DFT results

With SevenNet-l3i5 (machine-learned potential), we obtain for EuPdGe3 in No. 107 (remark: without LO-TO splitting) a highest zone-center phonon frequency of 210 cm⁻¹.